1. BaTiAs2O8 [C2/m]: LDA (remark: doubtful: it includes the strain energy of another functional's geometry) formation enthalpy -2.32 eV/atom
2. K2ScSbTe3S [Pm]: PBEsol (remark: doubtful) electron effective mass m* 0.23 mₑ